DFT results

With r²SCAN, we obtain for Pt substituting for Rh in ScRhTe [F-43m] (1 in 8) a unit-cell parameter a of 6.303 angstrom, a mean distance between the dopant and its 8 nearest neighbours of 2.772 angstrom and a relative change in volume per atom of 1.297 %.

With r²SCAN+D3(BJ), we obtain for Ga substituting for Sb in rhombohedral Sb2Te3 [R-3m] (1 in 14) a unit-cell parameter a of 4.256 angstrom, a c of 30.89 angstrom, a mean distance between the dopant and its 6 nearest neighbours of 2.917 angstrom and a relative change in volume per atom of -1.246 %.

Calculations on trigonal In₆N₄PAs [P3m1] with r²SCAN yield a unit-cell parameter a of 3.740 angstrom and a c of 18.81 angstrom.

Calculations on Rh substituting for Ir in IrCo3Ag3Cu [P-4m2] (1 in 4) with GGA-PBEsol yield a unit-cell parameter a of 3.847 angstrom, a c of 7.234 angstrom, a mean distance between the dopant and its 12 nearest neighbours of 2.725 angstrom and a relative change in volume per atom of -0.116 %.

Calculations on P substituting for S in Li2PbSnS2Se2 [C2] (1 in 8) with HSE yield a unit-cell parameter a of 10.69 angstrom, a length of lattice vector b of 6.880 angstrom, a c of 6.739 angstrom, a mean distance between the dopant and its 3 nearest neighbours of 2.584 angstrom and a relative change in volume per atom of -0.028 %.

Calculations on tetragonal Ag₄Cu [I4/m] with r²SCAN yield a unit-cell parameter a of 6.423 angstrom, a c of 3.925 angstrom, a calculated density of 10.15 g/cm^3, a nearest-neighbor distance averaged over all atoms of 2.800 angstrom and a shortest interatomic distance d_min of 2.800 angstrom.

With r²SCAN, we obtain for trigonal Ga₆P₂AsSb₃ [P3m1] a unit-cell parameter a of 4.128 angstrom and a c of 20.26 angstrom.

With GGA-PBEsol, we obtain for rhombohedral NaClF₂ [R3̄m] a unit-cell parameter a of 3.729 angstrom, a c of 17.06 angstrom, a calculated density of 2.338 g/cm^3, a nearest-neighbor distance averaged over all atoms of 1.998 angstrom and a shortest interatomic distance d_min of 1.877 angstrom.

With r²SCAN, we obtain for hexagonal Mo₄AlGeC₂ [P6̄m2] a unit-cell parameter a of 3.074 angstrom and a c of 13.00 angstrom.

With r²SCAN, we obtain for tetragonal La₂Pt₃NiSi₄ [P4̄m2] a unit-cell parameter a of 4.254 angstrom and a c of 9.866 angstrom.

With r²SCAN, we obtain for hexagonal pentatitanium trisilicide [P6₃/mcm] a unit-cell parameter a of 7.445 angstrom and a c of 5.111 angstrom. In experiments on Ti5Si3 (P63/mcm), a = 7.47, c = 5.16 Å (D8_8, Mn5Si3 type).

With r²SCAN, we obtain for a copper atom occupying an iron lattice site in tetragonal W₂FeB₂ [P4/mbm] (substituted fraction x = 1/6) a unit-cell parameter a of 5.761 angstrom, a c of 3.156 angstrom, a mean distance between the dopant and its 4 nearest neighbours of 2.333 angstrom and a relative change in volume per atom of 0.246 %.

With r²SCAN, we obtain for a fluorine atom occupying an oxygen lattice site (next to 4 La) in pyrochlore La₂Ir₂O₇ (substituted fraction x = 1/28) a unit-cell parameter a of 10.50 angstrom, a mean distance between the dopant and its 4 nearest neighbours of 2.333 angstrom and a relative change in volume per atom of 0.259 %.

Calculations on a phosphorus atom occupying a nitrogen lattice site in antiperovskite Sc₃InN (substituted fraction x = 1/8) with r²SCAN yield a unit-cell parameter a of 4.509 angstrom, a mean distance between the dopant and its 6 nearest neighbours of 2.410 angstrom and a relative change in volume per atom of 3.719 %.

With r²SCAN, we obtain for O substituting for Se (site 2 of 3) in Cu2CdSiSe4 [Pmn21] (1 in 16) a unit-cell parameter a of 7.980 angstrom, a length of lattice vector b of 6.868 angstrom, a c of 6.523 angstrom, a mean distance between the dopant and its 4 nearest neighbours of 2.584 angstrom and a relative change in volume per atom of -0.307 %.

Calculations on an yttrium atom occupying a scandium lattice site (next to 1 As, 3 P and 2 S) in triclinic Sc₆As₂P₃S [P1̄] (substituted fraction x = 1/18) with r²SCAN yield a unit-cell parameter a of 3.797 angstrom, a length of lattice vector b of 7.607 angstrom, a c of 8.503 angstrom, a mean distance between the dopant and its 6 nearest neighbours of 2.753 angstrom and a relative change in volume per atom of 1.171 %.

Calculations on an arsenic atom occupying a silicon lattice site (site 5 of 6) in triclinic Sn₂Ge₂Si₃ [P1] (substituted fraction x = 1/12) with r²SCAN yield a unit-cell parameter a of 4.167 angstrom, a length of lattice vector b of 7.134 angstrom, a c of 12.31 angstrom, a mean distance between the dopant and its 4 nearest neighbours of 2.567 angstrom and a relative change in volume per atom of 0.817 %.

With GGA-PBEsol, we obtain for Cu substituting for Ni (site 3 of 4) in Fe6PtPdNi4 [P4mm] (25% Cu) a unit-cell parameter a of 2.569 angstrom, a c of 21.42 angstrom, a mean distance between the dopant and its 12 nearest neighbours of 2.545 angstrom and a relative change in volume per atom of 0.716 %.

With r²SCAN, we obtain for hexagonal Cu₂Sn₃ [P6₃/mmc] a unit-cell parameter a of 4.343 angstrom, a c of 12.66 angstrom, a calculated density of 7.762 g/cm^3, a nearest-neighbor distance averaged over all atoms of 2.649 angstrom and an average distance from Cu to its 8 nearest neighbors of 2.731 angstrom.

With r²SCAN, we obtain for a silicon atom occupying a germanium lattice site in rhombohedral Mg₂Cu₃Ge [R3̄m] (substituted fraction x = 1/4) a unit-cell parameter a of 5.006 angstrom, a c of 11.91 angstrom, a mean distance between the dopant and its 6 nearest neighbours of 2.412 angstrom and a relative change in volume per atom of -0.950 %.

Calculations on orthorhombic B₂NP [Pmn2₁] with r²SCAN yield a unit-cell parameter a of 2.881 angstrom, a length of lattice vector b of 5.066 angstrom and a c of 4.744 angstrom.

With r²SCAN, we obtain for a palladium atom occupying a rhodium lattice site (next to 1 Au and 6 La) in rhombohedral La₆Rh₂CoAu [R3] (substituted fraction x = 1/8) a unit-cell parameter a of 7.176 angstrom, a c of 19.97 angstrom, a mean distance between the dopant and its 7 nearest neighbours of 3.009 angstrom and a relative change in volume per atom of 0.153 %.

Calculations on a gallium atom occupying a zinc lattice site in tetragonal Ni₄Cu₃Zn [I4/mmm] (substituted fraction x = 1/4) with r²SCAN yield a unit-cell parameter a of 3.971 angstrom, a c of 11.21 angstrom, a mean distance between the dopant and its 8 nearest neighbours of 2.421 angstrom and a relative change in volume per atom of 0.082 %.

Calculations on a calcium atom occupying a palladium lattice site in delta-Pd₂Al₃ (substituted fraction x = 1/18) with r²SCAN yield a unit-cell parameter a of 4.263 angstrom, a c of 5.193 angstrom, a mean distance between the dopant and its 11 nearest neighbours of 2.996 angstrom and a relative change in volume per atom of 2.801 %.